In in place of one Ta atom 3.3 Å below the N-terminated ε-TaN(10-11) surface / BEEF-vdW on rescaled rev-vdW-DF2 geometries (remark: the same calculation in rev-vdW-DF2 missed its lab check on pure metals) / E_subst for In replacing Ta, with μ(In) = E(InH₃, gas) − (3/2)E(H₂, gas) and μ(Ta) = E(solid Ta) per atom: 2.36 eV
Hf on Ni's site in amorphous Ni50Zr50, mean over sites / RPBE on r2SCAN geometries (remark: not checked against measurements; a learned potential made the glass; only 2 sites gave a value) / substitutional energy with respect to bulk hafnium and bulk nickel: 1.84 eV
substitutional Pd at a top-layer Sc site of the Sc-terminated ScSi(010) surface, axes c < a < b / BEEF-vdW on rescaled rev-vdW-DF2 geometries (remark: the same calculation in rev-vdW-DF2 missed its lab check on pure metals) / substitutional formation energy E_form (Pd supplied by solid palladium, Sc removed to solid scandium): 0.78 eV / E_seg (vs. equivalent site 4.8 Å deep, negative when this site is preferred): -0.63 eV
Ru-site B in amorphous Ru₅₀Ti₅₀, arithmetic mean over sites / r²SCAN (remark: not checked against measurements; a learned potential made the glass; the glass settled further at some sites) / substitutional energy with respect to bulk boron and bulk ruthenium: 0.56 eV
Sc in place of one Co atom 4.1 Å below the Al/Co-terminated CoAl(110) surface / rev-vdW-DF2 (remark: this method missed its lab check on pure metals) / substitution energy ΔE_sub (Sc source: solid Sc, Co sink: bulk ferromagnetic Co): 2.09 eV
substitutional Ti at a top-layer Al site of the Al-terminated NiAl(100) surface / r2SCAN+rVV10 on rescaled rev-vdW-DF2 geometries (remark: the same calculation in rev-vdW-DF2 missed its lab check on pure metals; the clean slab may be magnetic) / substitutional formation energy E_form (Ti supplied by solid titanium, Al removed to solid aluminum): 0.36 eV
Si-terminated hexagonal MoSi₂(10-11) with one Mo atom 1.2 Å below the surface replaced by Br, Br does not stay on-site when relaxed / r2SCAN+rVV10 on rescaled rev-vdW-DF2 geometries (remark: the same calculation in rev-vdW-DF2 missed its lab check on pure metals; metastable, as the impurity lies lower away from the site) / Br_Mo defect formation energy with chemical potentials fixed by gas-phase HBr minus ½ H₂ for Br and the elemental solid for Mo: 1.37 eV
amorphous W₃₆Si₁₄N₅₀ with one W atom replaced by V, arithmetic mean over sites / PBEsol on r2SCAN geometries (remark: not checked against measurements; a learned potential made the glass) / substitutional energy with respect to bulk vanadium and bulk tungsten: -1.21 eV
Ir-site Hf in amorphous Ir₄₅Ta₅₅, arithmetic mean over sites / r²SCAN (remark: not checked against measurements; a learned potential made the glass; only 2 sites gave a value) / substitutional energy with respect to bulk hafnium and bulk iridium: 0.98 eV
Rh in place of one Cu atom 1.8 Å below the Cu(100) surface / RPBE on rescaled rev-vdW-DF2 geometries (remark: the same calculation in rev-vdW-DF2 missed its lab check on pure metals) / substitutional formation energy E_form (Rh supplied by solid rhodium, Cu removed to solid copper): 0.00 eV / E_seg (vs. equivalent site 5.4 Å deep, negative when this site is preferred): 0.05 eV
Pd in place of one Ta atom 2.2 Å below the Ta(110) surface / BEEF-vdW on rescaled rev-vdW-DF2 geometries (remark: the same calculation in rev-vdW-DF2 missed its lab check on pure metals) / substitutional formation energy E_form (Pd supplied by solid palladium, Ta removed to solid tantalum): -0.10 eV / E_seg (vs. equivalent site 4.6 Å deep, negative when this site is preferred): 0.53 eV
H in place of one Si atom in the top plane of the Si/Ti-terminated C54-TiSi2(131) surface, axes a < b < c, H sits at the side of the vacancy, whose formation is included / r2SCAN+rVV10 on rescaled rev-vdW-DF2 geometries (remark: the same calculation in rev-vdW-DF2 missed its lab check on pure metals) / energy to substitute H for Si, with H from ½ H₂(g) and Si returned to Si(s): 0.27 eV / E_seg (vs. equivalent site 4.6 Å deep, negative when this site is preferred): -1.91 eV
Ni-site Zn in amorphous Ni₆₀Nb₄₀, arithmetic mean over sites / RPBE on r2SCAN geometries (remark: not checked against measurements; a learned potential made the glass; only 2 sites gave a value) / substitutional energy with respect to bulk zinc and bulk nickel: 0.48 eV
substitutional Zr at a top-layer Si site of the Si-terminated TaSi₂(10-12) surface / BEEF-vdW on rescaled rev-vdW-DF2 geometries (remark: the same calculation in rev-vdW-DF2 missed its lab check on pure metals) / substitutional formation energy E_form (Zr supplied by solid zirconium, Si removed to solid silicon): 0.87 eV / E_seg (vs. equivalent site 4.2 Å deep, negative when this site is preferred): -0.96 eV
titanium incorporated at one Si lattice site 0.4 Å beneath the ZrSi₂(021) surface (Si-terminated), axes c < a < b, Ti relaxes off the site / BEEF-vdW on rescaled rev-vdW-DF2 geometries (remark: the same calculation in rev-vdW-DF2 missed its lab check on pure metals) / substitutional formation energy E_form (Ti supplied by solid titanium, Si removed to solid silicon): 1.42 eV / E_seg (vs. equivalent site 5.3 Å deep, negative when this site is preferred): -0.43 eV
Mo_Co defect 1.9 Å beneath the Co/Si-terminated (110) surface of CoSi₂, Mo does not stay on-site when relaxed / r2SCAN+rVV10 on rescaled rev-vdW-DF2 geometries (remark: the same calculation in rev-vdW-DF2 missed its lab check on pure metals; metastable, as the impurity lies lower away from the site) / substitution energy ΔE_sub (Mo source: solid Mo, Co sink: bulk ferromagnetic Co): 1.68 eV